Relaxed structures from a DFT study of an N vacancy near the interface of SiO2 on GaN(1-100)

They can include metastable forms and reference structures, such as a clean host or a free molecule. Learned potentials proposed many of the starting structures, and made any amorphous part.

A reaction's end (Ga80H6N79O70Si35, charge +1), relaxed in HSE06:
270
Lattice="12.7344 0 0 0 10.3688 0 -0.7418 0.9081 25.2844" pbc="T T T"
N 10.886 4.692 0.415
Ga 10.9 2.719 0.583
N 4.572 4.83 0.632
Ga 10.926 7.926 0.635
Ga 1.388 8.035 0.6
N 10.849 9.88 0.636
N 1.461 10.025 0.596
Ga 1.4 2.785 0.673
N 7.707 4.602 0.694
N 1.391 4.738 0.661
Ga 7.734 8.011 0.676
Ga 4.591 2.872 0.794
Ga 4.55 8.052 0.794
N 4.621 10.006 0.821
Ga 7.728 2.688 0.927
N 7.695 9.979 0.895
Ga 12.515 0.229 1.48
Ga 9.33 5.355 1.531
Ga 12.475 5.415 1.452
N 12.507 2.178 1.563
Ga 6.169 5.419 1.642
Ga 2.963 5.472 1.58
N 9.334 7.303 1.611
N 12.541 7.366 1.574
Ga 9.344 0.203 1.708
Ga 2.985 0.274 1.677
N 9.399 2.147 1.716
N 2.978 2.224 1.673
N 2.918 7.413 1.659
N 6.16 7.362 1.673
Ga 6.147 0.261 1.824
N 6.111 2.198 1.825
N 12.495 4.774 3.335
Ga 12.503 2.812 3.397
N 2.968 4.801 3.423
N 9.335 4.765 3.406
Ga 9.339 7.963 3.442
Ga 12.519 7.997 3.399
N 12.521 9.961 3.364
Ga 2.963 2.845 3.486
Ga 9.365 2.813 3.506
N 6.152 4.794 3.485
Ga 2.94 8.017 3.477
Ga 6.164 7.994 3.5
N 9.345 9.921 3.516
N 2.964 9.974 3.49
Ga 6.148 2.845 3.594
N 6.148 9.943 3.603
Ga 1.346 0.24 4.347
Ga 1.344 5.416 4.307
Ga 10.932 5.409 4.319
Ga 4.538 0.244 4.438
Ga 7.768 0.221 4.443
Ga 10.957 0.214 4.364
N 1.352 2.194 4.364
N 4.534 2.196 4.447
N 7.771 2.181 4.445
N 10.955 2.169 4.398
Ga 4.547 5.434 4.376
Ga 7.763 5.415 4.38
N 1.35 7.366 4.373
N 4.545 7.38 4.395
N 7.759 7.361 4.419
N 10.942 7.359 4.362
Ga 1.353 2.819 6.195
Ga 10.932 2.812 6.218
N 1.355 4.775 6.167
N 4.561 4.788 6.221
N 7.751 4.784 6.23
N 10.914 4.768 6.174
Ga 1.354 8.005 6.188
Ga 4.566 8.021 6.215
Ga 10.931 8.002 6.194
N 1.364 9.96 6.197
N 10.943 9.955 6.217
Ga 4.551 2.835 6.255
Ga 7.762 2.829 6.26
Ga 7.755 8.006 6.252
N 4.543 9.969 6.266
N 7.756 9.958 6.277
N 2.944 2.192 7.137
N 12.514 2.167 7.141
Ga 2.948 5.418 7.083
Ga 6.155 5.428 7.14
Ga 9.349 5.415 7.138
Ga 12.495 5.409 7.087
N 2.961 7.37 7.107
N 12.511 7.357 7.118
Ga -0.207 10.579 7.143
Ga 2.937 10.607 7.134
Ga 6.148 10.61 7.149
N 6.156 2.199 7.163
N 9.351 2.188 7.18
N 6.138 7.381 7.171
N 9.361 7.369 7.159
Ga 9.363 10.6 7.151
Ga 2.949 2.838 8.949
N -0.262 4.766 8.94
N 2.942 4.813 8.938
Ga 2.948 8.018 8.91
Ga -0.233 2.808 8.956
Ga 9.341 2.834 9.01
Ga 6.158 2.855 8.982
N 6.149 4.814 8.997
N 9.342 4.79 8.993
Ga -0.097 7.934 8.971
Ga 6.129 8.027 9.001
Ga 9.387 8.017 8.983
N -0.185 9.916 8.991
N 2.944 9.953 8.983
N 6.138 9.975 8.982
N 9.361 9.971 8.998
Ga 1.321 5.49 9.767
N 1.366 2.17 9.857
N 4.553 2.208 9.867
N 7.733 2.228 9.947
N 10.934 2.186 9.935
Ga 7.76 5.422 9.926
Ga 10.919 5.418 9.933
Ga 4.533 5.465 9.868
N 7.759 7.378 9.87
N 11.008 7.374 9.95
Ga 1.378 10.556 9.944
Ga 4.548 10.608 9.894
Ga 7.737 10.637 9.862
Ga 10.965 10.587 9.902
N 4.471 7.421 9.988
H 1.767 7.515 10.864
H 2.312 7.426 11.39
Ga 1.383 2.941 11.597
N 1.364 4.945 11.631
Ga 4.559 2.905 11.657
N 4.539 4.871 11.688
Ga 7.781 8.059 11.653
N 4.539 10.011 11.725
N 7.724 10.005 11.666
Ga 7.712 2.871 11.802
Ga 10.936 2.878 11.755
N 7.784 4.815 11.796
N 10.901 4.821 11.792
Ga 11.007 8.014 11.778
N 1.403 9.968 11.805
N 10.98 9.968 11.755
Ga 4.565 8.089 11.878
N 2.947 2.311 12.513
N -0.15 2.203 12.593
N 9.34 2.182 12.621
Ga 6.146 5.422 12.648
N 6.238 7.379 12.628
Ga 9.325 10.623 12.559
N 6.088 2.189 12.721
Ga -0.209 5.376 12.722
Ga 2.96 5.496 12.661
N 9.352 7.468 12.665
Ga -0.197 10.626 12.671
Ga 6.15 10.594 12.664
Ga 3.004 10.729 12.7
Ga 9.34 5.475 12.818
Ga 1.426 8.374 12.916
N -0.26 7.289 13
N 3.137 7.442 13.336
H 9.367 2.439 13.608
O 2.803 4.519 14.142
Si 0.048 2.78 14.238
Si 2.883 2.938 14.16
O -0.199 4.352 14.232
O 5.976 4.46 14.174
O 0.129 9.44 14.191
O 6.085 9.582 14.182
O 9.173 9.856 14.17
H 2.91 10.271 14.165
Si 5.758 2.892 14.33
Si 6.394 8.02 14.277
Si 9.226 8.266 14.252
O 9.421 5.113 14.602
Si 12.14 8.003 14.601
O 1.519 2.327 14.773
O 4.262 2.435 14.806
O 7.858 7.682 14.891
O 11.708 1.861 15.022
O 5.314 7.105 15.045
O 10.596 7.92 15.019
Si 3.74 7.473 15.052
O 6.657 2.204 15.44
O 0.135 7.297 15.832
O 3.742 8.929 15.785
O 2.954 6.425 15.978
Si 9.343 4.71 16.16
O 10.331 3.469 16.453
Si 11.341 2.252 16.554
O 7.884 4.16 16.559
Si 7.253 2.717 16.85
O 8.222 1.483 17.143
O 10.742 0.98 17.335
O -0.039 2.734 17.267
O 9.696 5.827 17.266
Si 3.924 9.19 17.39
Si 0.127 7.551 17.457
Si 2.84 6.418 17.606
O 0.458 9.128 17.576
O 2.816 10.321 17.719
O 1.282 6.565 18.009
O 6.273 2.925 18.096
O 3.644 7.741 18.073
O 5.319 9.647 18.074
Si 9.353 1.062 18.172
O 3.482 5.11 18.279
O 11.507 7.284 18.259
Si 1.444 9.992 18.513
Si 10.134 6.524 18.652
Si 0.414 2.511 18.802
O 9.009 10.024 18.801
O 0.76 0.961 19.036
O 1.667 3.438 19.047
O 8.945 7.508 19.115
O 9.468 2.238 19.275
O 4.152 2.779 19.45
Si 3.104 3.991 19.399
Si 5.739 2.539 19.564
O 1.831 9.033 19.724
Si 5.652 9.836 19.677
O 11.975 2.955 19.795
Si 8.568 8.889 19.844
O 6.053 1.008 19.918
O 10.425 5.592 19.958
O 6.962 8.964 20.093
Si 10.606 2.389 20.42
O 4.328 9.515 20.573
O 6.406 3.413 20.753
O 10.895 0.903 20.943
O 3.069 4.624 20.873
O 3.266 7.191 20.909
Si 2.917 8.748 20.867
O 8.146 5.338 21.165
O 5.435 5.786 21.226
O 9.454 9.079 21.197
Si 9.741 5.062 21.336
O 10.055 3.476 21.47
Si 6.675 4.787 21.549
Si 3.84 5.853 21.546
O 12.072 8.981 21.771
Si 10.729 9.905 21.785
O 2.074 9.121 22.179
O 10.332 5.73 22.72
Si 0.586 9.272 22.797
O 3.464 5.784 23.126
O 0.319 10.858 23.116
O 6.691 4.68 23.171
O 10.527 10.419 23.296
O 2.629 0.89 23.845
O 8.211 11.031 23.821
O 5.426 11.066 23.884
O 8.264 6.603 23.953
Si 9.868 6.451 24.103
O 5.622 6.816 24.133
O 0.537 8.412 24.157
Si 9.743 1.025 24.275
Si 1.096 1.28 24.256
Si 6.892 5.853 24.251
O 10.088 2.587 24.36
O 0.781 2.84 24.36
Si 4.034 6.617 24.372
O 10.437 7.907 24.363
H 7.032 8.73 24.446
Si 6.86 1.161 24.535
Si 4.032 1.297 24.495
O 4.08 2.889 24.541
O 3.473 8.093 24.52
O 6.955 2.732 24.652
H 0.682 5.983 24.98

A reaction's end (Ga80H6N79O70Si35, charge +1), relaxed in HSE06:
270
Lattice="12.7344 0 0 0 10.3688 0 -0.7418 0.9081 25.2844" pbc="T T T"
N 10.889 4.703 0.414
Ga 10.9 2.731 0.585
N 4.572 4.839 0.637
Ga 10.927 7.937 0.634
Ga 1.389 8.046 0.598
N 10.848 9.891 0.642
N 1.46 10.036 0.6
Ga 1.4 2.796 0.676
N 7.708 4.61 0.697
N 1.393 4.748 0.665
Ga 7.73 8.02 0.671
Ga 4.59 2.882 0.797
Ga 4.549 8.061 0.794
N 4.619 10.014 0.824
Ga 7.727 2.697 0.93
N 7.693 9.988 0.897
Ga 12.515 0.241 1.48
Ga 9.331 5.364 1.527
Ga 12.476 5.427 1.452
N 12.507 2.19 1.568
Ga 6.17 5.427 1.643
Ga 2.965 5.482 1.583
N 9.331 7.313 1.604
N 12.542 7.377 1.576
Ga 9.341 0.215 1.707
Ga 2.984 0.285 1.679
N 2.978 2.235 1.679
N 9.399 2.158 1.718
N 2.917 7.423 1.663
N 6.159 7.371 1.675
Ga 6.145 0.27 1.825
N 6.11 2.207 1.83
N 12.498 4.788 3.34
Ga 12.504 2.826 3.399
N 2.967 4.812 3.429
N 9.337 4.776 3.409
Ga 9.331 7.974 3.43
Ga 12.52 8.01 3.397
N 12.52 9.975 3.368
Ga 9.362 2.824 3.506
Ga 2.963 2.856 3.49
N 6.15 4.803 3.491
Ga 2.94 8.029 3.479
Ga 6.16 8.003 3.501
N 9.341 9.932 3.515
N 2.963 9.986 3.494
Ga 6.147 2.854 3.597
N 6.144 9.952 3.605
Ga 1.347 0.254 4.347
Ga 1.345 5.43 4.312
Ga 10.933 5.419 4.32
N 10.935 7.369 4.346
Ga 7.764 0.231 4.444
Ga 10.952 0.23 4.358
Ga 4.537 0.253 4.443
N 1.351 2.209 4.372
N 7.77 2.19 4.448
N 10.954 2.185 4.401
Ga 4.546 5.442 4.383
Ga 7.763 5.424 4.381
N 1.35 7.381 4.382
N 4.541 7.388 4.402
N 7.757 7.37 4.416
N 4.532 2.206 4.455
Ga 1.357 2.839 6.2
Ga 10.925 2.831 6.218
N 1.358 4.795 6.179
N 4.557 4.798 6.233
N 7.754 4.79 6.232
N 10.921 4.785 6.185
Ga 1.358 8.025 6.194
Ga 4.567 8.026 6.219
Ga 7.75 8.014 6.247
Ga 10.907 8.018 6.161
N 1.361 9.978 6.202
N 10.938 9.971 6.211
Ga 4.553 2.844 6.263
Ga 7.76 2.835 6.264
N 4.539 9.974 6.272
N 7.751 9.966 6.276
N 2.943 2.201 7.144
N 12.512 2.199 7.144
Ga 2.948 5.43 7.1
Ga 6.16 5.43 7.147
Ga 9.349 5.425 7.144
Ga 12.502 5.425 7.098
N 2.958 7.384 7.136
N 12.488 7.375 7.085
Ga 2.936 10.618 7.14
Ga 12.519 10.618 7.125
N 6.155 2.202 7.168
N 9.351 2.198 7.184
N 6.14 7.384 7.17
N 9.357 7.379 7.154
Ga 6.146 10.613 7.159
Ga 9.355 10.611 7.151
Ga 12.449 8.049 8.868
Ga 3.057 8.062 8.922
Ga -0.24 2.808 8.967
Ga 2.964 2.81 8.964
Ga 6.163 2.846 8.993
Ga 9.336 2.84 9.018
N -0.232 4.799 8.966
N 2.956 4.81 8.956
N 6.161 4.803 8.997
N 9.354 4.795 8.997
Ga 6.153 8.023 9.005
Ga 9.363 8.021 8.983
N -0.207 9.968 8.975
N 2.941 9.965 8.994
N 6.138 9.97 8.988
N 9.354 9.974 8.99
H 1.278 7.421 9.264
N 1.362 2.175 9.868
N 4.559 2.191 9.876
N 10.93 2.205 9.942
Ga 1.365 5.246 9.889
Ga 4.559 5.448 9.888
Ga 7.767 5.408 9.941
N 7.767 7.364 9.872
N 11.001 7.375 9.942
Ga 4.554 10.596 9.926
Ga 7.736 10.63 9.878
Ga 10.939 10.612 9.914
N 7.736 2.219 9.954
Ga 10.923 5.416 9.956
N 4.515 7.402 9.985
Ga 1.368 10.555 9.967
H 1.978 7.258 11.051
Ga 1.37 2.848 11.664
Ga 4.552 2.863 11.68
N 1.361 4.841 11.717
N 4.551 4.826 11.688
Ga 7.784 8.04 11.664
N 4.531 9.965 11.74
N 7.726 9.986 11.675
N 10.962 9.961 11.725
Ga 7.712 2.843 11.82
Ga 10.941 2.858 11.784
N 7.789 4.787 11.801
N 10.913 4.81 11.804
Ga 11.005 8.017 11.786
N 1.387 9.929 11.802
Ga 4.561 8.034 11.896
Ga 1.518 8.057 12.356
N 2.951 2.241 12.532
N -0.171 2.151 12.624
N 9.339 2.156 12.637
N 6.254 7.342 12.628
N 9.355 7.434 12.647
Ga 9.331 10.592 12.587
N 6.088 2.151 12.728
Ga 6.153 5.389 12.663
Ga 2.992 5.458 12.686
Ga -0.208 10.553 12.721
Ga 2.978 10.641 12.745
Ga 6.143 10.555 12.677
Ga -0.217 5.381 12.77
Ga 9.344 5.45 12.828
N -0.227 7.325 12.971
N 3.188 7.379 13.285
H 9.368 2.421 13.622
Si 2.883 2.88 14.178
O 5.972 4.417 14.179
O 2.837 4.462 14.156
O 6.115 9.543 14.19
O 9.201 9.789 14.182
H 2.913 10.264 14.221
Si 0.032 2.762 14.262
Si 5.753 2.848 14.341
O -0.188 4.34 14.252
Si 6.408 7.977 14.282
Si 9.25 8.198 14.259
O -0.196 9.604 14.286
O 9.441 5.035 14.597
Si 12.155 8.076 14.573
O 1.504 2.295 14.783
O 4.264 2.377 14.823
O 7.871 7.618 14.884
O 5.311 7.078 15.041
Si 3.733 7.461 15.016
O 10.613 7.766 14.977
O 11.649 1.922 15.059
O 6.661 2.162 15.444
O 0.185 7.381 15.798
O 3.755 8.912 15.765
O 2.942 6.419 15.948
Si 9.342 4.71 16.174
O 7.883 4.137 16.532
Si 11.355 2.292 16.605
O 10.365 3.532 16.581
Si 7.262 2.698 16.844
O 8.251 1.481 17.137
O 0.016 2.727 17.271
O 9.615 5.873 17.255
O 10.769 1.024 17.404
Si 0.121 7.579 17.423
Si 3.921 9.177 17.37
Si 2.824 6.419 17.574
O 0.42 9.155 17.613
O 2.807 10.304 17.695
O 1.269 6.585 17.98
O 6.289 2.917 18.093
O 3.644 7.729 18.053
O 5.307 9.645 18.073
Si 9.358 1.075 18.198
O 11.494 7.272 18.205
O 3.458 5.109 18.256
Si 1.446 9.997 18.518
Si 10.12 6.538 18.633
Si 0.427 2.514 18.818
O 9.015 10.029 18.809
O 0.801 0.975 19.073
O 1.651 3.465 19.109
O 8.949 7.521 19.139
O 9.422 2.237 19.321
O 4.151 2.786 19.422
Si 3.107 4.003 19.395
Si 5.736 2.546 19.556
O 1.843 9.03 19.72
Si 5.646 9.843 19.672
O 11.95 2.951 19.768
O 6.046 1.016 19.918
O 10.425 5.599 19.938
Si 8.565 8.902 19.855
O 6.958 8.977 20.096
Si 10.596 2.398 20.428
O 4.33 9.527 20.581
O 6.39 3.43 20.748
O 3.114 4.632 20.872
O 3.273 7.202 20.922
Si 2.921 8.758 20.869
O 10.899 0.918 20.962
O 8.155 5.341 21.161
O 5.458 5.82 21.236
O 9.444 9.098 21.215
Si 9.752 5.078 21.324
O 10.075 3.497 21.482
Si 6.682 4.799 21.545
Si 3.861 5.868 21.548
O 12.068 8.988 21.777
Si 10.726 9.916 21.793
O 2.073 9.134 22.179
O 10.335 5.755 22.711
Si 0.585 9.281 22.797
O 3.476 5.788 23.129
O 0.317 10.867 23.12
O 6.7 4.689 23.169
O 10.529 10.424 23.309
O 2.628 0.899 23.848
O 8.212 11.043 23.826
O 5.425 11.075 23.887
O 8.266 6.616 23.961
Si 9.871 6.464 24.097
O 5.626 6.825 24.144
O 0.539 8.421 24.159
Si 9.744 1.036 24.279
Si 1.095 1.29 24.257
Si 6.896 5.86 24.251
O 10.089 2.597 24.366
O 0.781 2.85 24.364
Si 4.037 6.624 24.374
O 10.443 7.917 24.367
H 7.023 8.747 24.441
Si 6.859 1.171 24.536
Si 4.031 1.307 24.496
O 4.079 2.898 24.546
O 3.472 8.099 24.524
O 6.951 2.742 24.656
H 0.684 5.994 24.984
